| Formula | Space group | Functional | Result |
|---|---|---|---|
| orthorhombic VPd₂ | Pnma, orthorhombic | r²SCAN | magnetization M 0.00 μB per atom |
| In2CrO3 | C2/m | r2SCAN+U | calculated minimum vertical gap between the valence and conduction bands 1.38 eV |